| Compound | Case | Theory | Remark | ΔE_mix vs. isostructural 2D NbS2 and 2D NbSe2 [meV per atom] |
|---|---|---|---|---|
| Nb4Se5S3 | sheet | SevenNet-0 (machine-learned potential) | doubtful: the cell and its end members may not have kept one structure | -3.061 |